First-principles data

Ca3RhO6 [Fm-3m] was studied in SCAN, where its formation energy from the elements equals -2.1 eV atom⁻¹. Ba2Lu2O5 [P4/mmm] was studied in hybrid DFT (HSE06), where its formation energy from the elements equals -3.1 eV atom⁻¹.